DFT results

orthorhombic Au1 H4 In1 (space group Cmmm, #65)
functional: r2SCAN
computed band gap Eg: 0.0 eV

rhombohedral ordered In0.6Ga0.4P (space group R3m, #160), -1.5% biaxial strain in the (0001) plane
functional: PBEsol
a-axis length: 3.970 Å
c-axis length: 49.97 Å
D_calc: 4.665 g cm⁻³
⟨dNN⟩: 2.415 Å
shortest In–X distance (X in the first shell): 2.486 Å
maximum first-shell bond length around indium: 2.541 Å

GeSi7C8 (space group P3m1), +0.75% uniaxial strain along [0001]
functional: GFN1-xTB (tight binding)
electron effective mass m*: 0.60 m₀

tetragonal ordered SrZr0.5Ti0.5O3 (space group P4/mmm, #123), at 4 GPa
functional: LDA
volume: 12 Å³ per atom

rhombohedral Li16 N8 O1 Ta2 (space group R-3, #148), -0.75% biaxial strain in the (0001) plane
functional: PBE
computed lowest direct bandgap: 3.525 eV

Al6P2As3Sb (space group P3m1)
functional: SCAN
density of states within about 0.4 eV of the Fermi energy: 0.272 states/eV per atom

trigonal Ga2 N3 Y1 (space group P3m1, #156)
functional: r2SCAN
electron effective mass m*: 0.17 m₀

rhombohedral ordered PbS0.75Se0.25 (space group R-3m, #166), -1.6% uniaxial strain along [0001]
functional: LDA
energy relative to the unstrained structure: 1.030 meV per atom
applied uniaxial stress (σ > 0 for tension): -0.860 GPa

orthorhombic lanthanum oxide (space group Pnma, #62)
functional: PBE+D3(BJ)
remark: doubtful: it includes the strain energy of another functional's geometry
formation energy from the elements: -3.3 eV per atom
measured: La2O3 (A-type hexagonal, P-3m1): formation enthalpy -1793.7 kJ/mol, or -3.7181 eV/atom

tetragonal Au1 Na1 Te1 (space group P4/nmm, #129)
functional: r2SCAN
remark: without LO-TO splitting
top zone-centre optical mode: 150 cm⁻¹

trigonal Nb1 Sn2 Te8 W1 (space group P3m1, #156), at 6 GPa
functional: rev-vdW-DF2
a-axis length: 3.456 Å
c-axis length: 28.82 Å
D_calc: 8.550 g cm⁻³
⟨dNN⟩: 2.936 Å
mean radius of the first coordination shell around the tellurium site: 3.031 Å

NdNi9Si2 (space group I41/amd)
functional: PBE
volume: 12 Å³ per atom